Formula  Symmetry  System  Functional  Remark  Result
tetragonal HfSrO$_3$  -  K$_\text{Sr}$ defect, sublattice concentration 1/6  DFT-r2SCAN  -  net spin magnetization integrated over the cell 1 μ_B; largest atomic spin magnetic moment 0.081 μ_B
FeSn2  I4/mcm  Re substituting for Sn, 1 in 16  DFT-r2SCAN  not the ground state  density of states N(E) averaged over approximately E$_F$ ± 0.4 eV 0.508 states/eV per atom; spin polarization near the Fermi level -20.97 %; net spin magnetization integrated over the cell 16.21 μ_B; largest atomic spin magnetic moment 2.231 μ_B
(11$\bar{2}$0)-oriented CuAg$_6$ surface  R$\bar{3}$  7.5 Å thick film  DFT-r2SCAN  -  E$_{surf}$ 1.12 J/m^2
(010)-oriented NiPt$_2$Ti$_3$Si$_3$ surface  Imm2  12.2 Å thick film  DFT-PBEsol  -  conduction band minimum below the vacuum level 4.17 eV